Q: What does DFT (LDA) give for a neutral vacancy on the Al sublattice (site 4 of 5) in InAl5N5As [P3m1] (supercell size: 36 atoms)?
A: The density of states within about 0.4 eV of the Fermi level is 0.084 states/eV per atom.

Q: What does DFT (r2SCAN) give for a neutral Ca interstitial in CaMgCu [P31m] (27-atom cell) (remark: doubtful: a label or description may not fit the structure that was computed)?
A: The largest shift of a host atom is 3.874 Å.

Q: What does PBE0 give for an Au-for-Hg substitution in HgRhF6 [R-3] (1 out of 4) (remark: doubtful: the run may have ended in a false, metastable or unconverged electronic or spin state)?
A: The theoretical widest gap near the Fermi level is 1.315 eV and the theoretical gap between filled and empty levels is 0.000 eV.

Q: What does PET-OMat-S (machine-learned potential) give for Ti5In2Bi [I4/mmm]?
A: The lowest optical phonon at the zone centre (negative if imaginary) is 85.10 cm⁻¹.

Task: estimate the DFT (PBEsol) result for the CoPd2Al3 (110) surface [P4/mmm] (6.2 Å thick layer).
Answer: work function 4.85 eV

Q: What does DFT (r2SCAN) give for BaV2F6 [P-31m] (remark: not the ground state)?
A: The largest spin moment on one atom is 2.437 μB.

Task: estimate the DFT (r2SCAN) result for a neutral vacancy on the O sublattice (site 1 of 4) in LuScTa2O8 [C2] (24-atom supercell, elemental reference states).
Answer: formation energy 6.26 eV

Task: estimate the PET-OMat-S (machine-learned potential) result for the (100) surface of CaZn2GaAl [I-4m2] (10.1 Å film).
Answer: surface energy 0.81 J/m2

Task: estimate the PBEsol+DMFT result for a Ru-for-Al substitution in 2H delafossite cuprous aluminate (with 5.56% ruthenium).
Answer: largest lasting moment of a d shell in the paramagnet 0.911 μB and largest instantaneous moment of a d shell 1.342 μB

Q: What does DFT (LDA) give for a neutral vacancy on the Rh sublattice in half-Heusler HfRhAs (24-atom supercell, elemental reference states) (remark: doubtful: it includes the strain energy of another functional's geometry)?
A: The formation energy is 2.88 eV.

Q: What does DFT (PBEsol) give for a neutral Au antisite on the Nb site (site 3 of 6) in Nb13Au3 [Pmmm] (supercell size: 32 atoms)?
A: The density of states within about 0.4 eV of the Fermi level is 1.003 states/eV per atom.

Q: What does DFT (PBEsol) give for BaMg2Zn2Ge2 [R-3m]?
A: The density of states within about 0.2 eV of the Fermi level is 0.275 states/eV per atom.

Q: What does hybrid DFT (HSE06) give for a B-for-N substitution (site 1 of 5) in Ti3Cr3CN5 [P3m1] (1 out of 20) (remark: not the ground state; doubtful: the cell isn't fully relaxed)?
A: The substitution energy is 2.33 eV.

Task: estimate the WC result for TaNO [C2/m] (remark: doubtful: it includes the strain energy of another functional's geometry).
Answer: formation energy -1.95 eV/atom

Q: What does hybrid DFT (HSE06) give for a neutral vacancy on the Mg sublattice (site 3 of 3) in Mg5Pt3 [P-1] (Pt-rich environment, 32 atoms per supercell) (remark: doubtful: it includes the strain energy of another functional's geometry)?
A: The formation energy is 0.81 eV.

Task: estimate the hybrid DFT (HSE06) result for Cd3ZnS3Te [Pm].
Answer: theoretical band gap 1.83 eV